Ca2Ta(PO4)3 (Fddd), (130) surface | DFT (r2SCAN) | specific surface energy: 0.78 J/m2